DFT results

With r²SCAN+U, we obtain for monoclinic MnNb3O8 (Cm) an elastic constant (C46) of 2.2 GPa. With r2SCAN meta-GGA, we obtain for rhombohedral Cu6Zn (R-3) a states at the Fermi level of 0.29 per eV per atom. Calculations on rhombohedral Sr2Rh3Si (R-3m) with r2SCAN meta-GGA yield a width of hyperbolic range of 0.00 eV and a mean interband ε2 from 800 to 2500 nm of 29. With r2SCAN meta-GGA, we obtain for monoclinic NaAlF5 (C2/c) a nearest neighbours (Al–F) of 1.77 Å and a nearest neighbours (Na–F) of 2.25 Å. With r2SCAN meta-GGA, we obtain for tetragonal Ti2Co2Pt (P4/mbm) a mean Bader charge (Ti) of 1.43 e, a mean Bader charge (Co) of -0.80 e and a mean Bader charge (Pt) of -1.26 e. With r²SCAN+rVV10, we obtain for monoclinic C12H10CoKN10 (C2/c) a field gradient Vzz (K) of 1.30 ×10²¹ V/m², a field gradient's asymmetry (K) of 0.34, a quadrupole coupling size (K) of 1.90 MHz, a highest NQR line (K) of 0.969 MHz, a field gradient Vzz (Co) of -0.39 ×10²¹ V/m² and a field gradient's asymmetry (Co) of 0.79. Calculations on orthorhombic Ce3CmV4O16 (C222) with r²SCAN+U yield a site moments (Cm) of 6.46 μB. With r2SCAN meta-GGA, we obtain for recoil-free γ-ray resonance absorption by europium-151 in monoclinic NaEu(SO4)2 (P21/m) an isomer shift against EuF3 (Eu) of 0.1 mm/s.